{"formula": "MnPt2O6", "sg": "P-31m", "xc": "r2SCAN+rVV10", "net magnetic moment [μB per atom]": 0.3}
{"formula": "ordered Hf0.2Zr0.8N", "sg": "I4/mmm", "case": "Ti-on-Zr substitution (Ti_{Zr}) (site 1 of 2), dopant: Ti, 12.5%", "xc": "BLYP", "density of states within about 0.4 eV of the Fermi level [states/eV per atom]": 0.372}
{"formula": "ordered Hf0.75Zr0.25WAg", "sg": "I4mm", "xc": "PET-OMat-S (machine-learned potential)", "transverse speed of sound in a polycrystal [km/s]": 2.092, "elastic Debye temperature [K]": 265.4}
{"formula": "scandium(III) sulfide(010) surface", "sg": "Fddd", "case": "7.7-Å-thick slab", "xc": "HISS", "remark": "doubtful: it includes the strain energy of another functional's geometry", "surface energy [J/m²]": 0.6}
{"formula": "Hg2Zn2SeTe3", "sg": "P3m1", "case": "neutral Hg vacancy (next to 1 Se and 3 Te), 32-atom cell, from the pure elements", "xc": "rev-vdW-DF2", "remark": "doubtful: it includes the strain energy of another functional's geometry", "formation energy [eV]": 0.5}
{"formula": "HfTi2O", "sg": "Cmmm", "xc": "r2SCAN+D3(BJ)", "density of states within about 0.2 eV of the Fermi level [states/eV per atom]": 0.456, "mean Fermi velocity [10⁵ m/s]": 3.746}
{"formula": "silica", "sg": "P2_12_12_1", "case": "Be-on-Si substitution (Be_{Si}) (site 2 of 2), dopant: Be, 12.5%", "xc": "r2SCAN meta-GGA", "net spin moment of the cell [μB]": 2, "largest spin moment on one atom [μB]": 0.424}
{"formula": "Nb4GeC2Sb(11-20) surface", "sg": "P-6m2", "case": "6.5-Å-thick slab", "xc": "r2SCAN meta-GGA", "surface energy [J/m²]": 2.1}
{"formula": "defect chalcopyrite zinc gallium selenide", "sg": "I-4", "case": "Cu-on-Zn substitution (Cu_{Zn}), 1/5 substitution", "xc": "r2SCAN meta-GGA", "lattice constant a [Å]": 5.567, "lattice constant c [Å]": 10.87, "mean distance from the doped site to its 4 nearest neighbours [Å]": 2.408, "change in volume per atom [%]": -0.607}
{"formula": "Ru2Ti5C3", "sg": "R-3m", "case": "neutral Ru monovacancy (V_{Ru}), 40-atom simulation cell", "xc": "r2SCAN meta-GGA", "mean outward shift of the defect site's first shell of neighbours [Å]": -0.009, "largest shift of a host atom [Å]": 0.083}
{"formula": "SrCoRuGe2", "sg": "I-4m2", "case": "neutral Ge vacancy, 25-atom cell", "xc": "r2SCAN+rVV10", "density of states within about 0.4 eV of the Fermi level [states/eV per atom]": 0.536}
{"formula": "L12 Pd3Sn", "sg": "Pm-3m", "case": "Rh substituting for Sn, 1 in 8", "xc": "r2SCAN meta-GGA", "substitution energy [eV]": 2.8}
{"formula": "Al4Cu3Pt2", "sg": "P2/m", "case": "neutral Cu monovacancy (V_{Cu}) (next to 5 Al, 2 Cu and 3 Pt), 36-atom simulation cell", "xc": "r2SCAN meta-GGA", "mean outward shift of the defect site's first shell of neighbours [Å]": -0.054, "largest shift of a host atom [Å]": 0.324}
{"formula": "WNbO5", "sg": "P4/nmm", "xc": "DFT (PBEsol)", "formation energy [eV per atom]": -2.3}
{"formula": "CoRh2Se6", "case": "(100)-oriented slab, roughly 9 angstroms thick, using the ordered phase's crystallographic axes, outermost selenium atoms replaced by tellurium", "xc": "HSEsol+SOC", "computed band gap [eV]": 0.0}
{"formula": "Sr2CoWO6", "sg": "I4/m", "case": "(100) surface, 8.3 Å film", "xc": "r2SCAN meta-GGA", "remark": "not the ground state", "net magnetic moment [μB per atom]": 0.3}
{"formula": "PtMo2Ti3(010) surface", "sg": "Cmmm", "case": "19.9-Å-thick slab", "xc": "MS-PBEl", "work function [eV]": 4.2}
{"formula": "AlAg2(100) surface", "sg": "C2/c", "case": "7.1-Å-thick slab", "xc": "r2SCAN meta-GGA", "surface energy [J/m²]": 1.1}
{"formula": "Ga5Ru6Ta", "sg": "Cmmm", "xc": "r2SCAN meta-GGA", "volume [Å³ per atom]": 14}
{"formula": "Nb2MoGa2", "sg": "P4/mbm", "case": "(100) surface, 6.7 Å film", "xc": "optB88-vdW", "density of states within about 0.2 eV of the Fermi level [states/eV per atom]": 0.918}
{"formula": "Ag2Pd9Cr", "sg": "P4/mmm", "xc": "r2SCAN meta-GGA", "remark": "not the ground state", "density of states within about 0.4 eV of the Fermi level [states/eV per atom]": 1.029, "spin polarisation near the Fermi level [%]": 20.48, "largest spin moment on one atom [μB]": 3.337}
{"formula": "lutetium polonide(110) surface", "sg": "Fm-3m", "case": "6.5-Å-thick slab", "xc": "r2SCAN meta-GGA", "surface energy [J/m²]": 0.6}
{"formula": "InLiSi2O6 pyroxene(001) surface", "case": "10.1-Å-thick slab", "xc": "HSE12", "ionization potential [eV]": 7.4}
{"formula": "In3ZrHf2", "case": "(010)-oriented slab, ~13 Å slab cut parallel to the {110} planes of the tetragonal parent structure", "xc": "HSE06 hybrid DFT", "work function [eV]": 4.0}